Q: What does a mean-field microkinetic model on r²SCAN+rVV10//rev-vdW-DF2 (worse than guessing on published processes) give for thermal ALD of Ir on Ir(111) from IrCp(CO)2, then H2O2 (doses: 10 Pa for 2 s then 100 Pa for 10 s, with 5 s purges) (remark: this model missed its lab check; the precursor already loosens a ligand as it lands; the model has no sink for the precursor's carbon, so any that stays limits growth; self-limited growth)?
A: The net Ir growth per cycle at 300 °C is 6.0 atoms/nm² and the net Ir growth per cycle at 400 °C is 4.3 atoms/nm².

Task: estimate the a mean-field microkinetic model on RPBE//rev-vdW-DF2 (worse than guessing on published processes) result for thermal ALD of IrSi on Si-terminated IrSi(011) (axes b < a < c) from Ir(Me-amd)(CO)2, then SiCl4, then H2 (doses: 10 Pa for 2 s then 100 Pa for 10 s then 100 Pa for 10 s, with 5 s purges, Me-amd: N,N'-dimethylacetamidinate) (remark: this model missed its lab check; growth from the precursor alone may be false; the precursor already loosens a ligand as it lands; the model has no sink for the precursor's carbon, so any that stays limits growth; unlimited, CVD-like growth from an endless supply of gas, off the film's composition, with solid C favoured).
Answer: net Ir growth per cycle at 300 °C 6.6 atoms/nm², net Si growth per cycle at 300 °C 0.00 atoms/nm², net Ir growth per cycle at 400 °C 27 atoms/nm² and net Si growth per cycle at 400 °C 0.00 atoms/nm²